Pb2ZrTiO6 (space group P4mm); WC; calculated band gap: 1.70 eV
AlBN2 (space group Cm); HSE06@PBE; calculated band gap: 4.28 eV
CuAlSn (space group I4mm); AM05; calculated band gap: 0.00 eV
SnHgCdSe4 (space group I-4); GLLB-SC; calculated band gap: 1.05 eV